Calculated properties

crystal	space group	system	theory	remark	result
(100) In2Ga2AlAs5 surface	I-4m2	4.1-Å-thick slab	HSE06	-	calculated VBM–CBM gap 2.03 eV
(010) ZrCuSn surface	Pnma	8.6-Å-thick slab	r2SCAN	-	density of states within about 0.2 eV of the Fermi energy 0.603 states/eV per atom
Ni9InSn2	P4/mmm	neutral tin monovacancy, cell size N_atoms = 48	SOGGA	-	density of states within about 0.4 eV of the Fermi energy 1.143 states/eV per atom; spin polarisation near the Fermi level -21.88 %; total spin magnetic moment of the cell 6.273 Bohr magnetons; largest single-site spin moment (m_max) 0.342 Bohr magnetons
MgPd6Zn5	Cmmm	neutral magnesium-on-zinc antisite (site 3 of 3), cell size N_atoms = 36	WC	-	density of states within about 0.4 eV of the Fermi energy 0.259 states/eV per atom
CsAgTeS3	P21/c	-	HSE06	-	calculated Eg (direct) 2.603 eV
Nb3WMo2	Cmmm	(100) surface, 4.5 Å film	HSEsol	doubtful: the cells may differ in a second way, such as a distortion that only some of them made, so their differences needn't come from the stated change	E_vac − EF 4.49 eV
Y5Bi4Sb	Immm	-	r2SCAN	-	cell volume per atom 31.2 Å^3/atom
V6CrRu5	Immm	-	PBEsol	-	θD from the mean sound velocity 490.6 K
(100) Fe4Co3 surface	I4/mmm	7.0-Å-thick slab	HSE06	doubtful: the cells may be in different spin or electronic states, so their differences needn't come from the stated change	total magnetic moment per atom 2.61 Bohr magnetons per atom
(010) CoNi2Te2 surface	Ibam	10.4-Å-thick slab	MS-B86bl	doubtful: it includes the strain energy of another functional's geometry	γ_surf 0.34 J m-2
rock-salt gadolinium bismuthide	-	-	HSE06	-	calculated VBM–CBM gap 0.00 eV
Ca2MgNi2	Immm	(100) surface, 8.3 Å film	r2SCAN+rVV10	-	γ_surf 1.09 J m-2